Simulation summary

Crystal  Space group  System  Theory  Volume [Å³/atom]
ordered In₀.₅Ga₀.₅Se  P6̄m2, #187  (0001)-plane biaxial strain: -1.6%  PET-OMAD-S+D3(BJ) (machine-learned potential)  24.6